Simulation summary

crystal & case & method & remark & shortest bond from adsorbate S to surface Mo [Å] \\
\hline
H$_2$S/(2×1)-O/Mo(110) with half a monolayer of threefold-site O & intact molecule, surface coverage 0.89 nm^-2 & RPBE & at best metastable, as a reacted form is lower in r2SCAN+rVV10 & 2.74 \\